DFT results

- strontium palladium phosphide (SrPd2P2) (#139): DFT-PBEsol density of states within about 0.2 eV of the Fermi level 0.365 states/eV per atom, Drude plasma energy (mean over directions) 4.979 eV, Drude plasma energy (in the basal plane) 4.438 eV, Drude plasma energy (along c) 5.915 eV, resistivity times mean free path, ρλ (mean over directions) 13.28 10⁻¹⁶ Ω m², resistivity times mean free path, ρλ (in the basal plane) 15.97 10⁻¹⁶ Ω m²
- Ta-Ti-W compound TaTiW (#74): DFT-PBEsol density of states within about 0.2 eV of the Fermi level 0.968 states/eV per atom, shear modulus (Hill average) 66.77 GPa, Young's modulus (Hill average) 181.2 GPa, Drude plasma energy (mean over directions) 3.782 eV, resistivity times mean free path, ρλ (mean over directions) 10.60 10⁻¹⁶ Ω m², Poisson's ratio (Hill average) 0.357